Simulation summary

clean Ru(0001), reaction Ru(EtCp)2 → C14H17Ru* + H* (by C-H scission; Ru(EtCp)2 = bis(ethylcyclopentadienyl)ruthenium) at a full inhibitor layer of N,N-dimethylaniline (bound by PhNMe2 → C8H10N* + ½ H2; 1.9 per nm²), cell footprint 1.57 nm² by r²SCAN+rVV10 → qB(reacting Ru, TS) from Bader charge analysis 0.11 e, qB(reacting C, TS) from Bader charge analysis -0.18 e, qB(reacting H, TS) from Bader charge analysis -0.06 e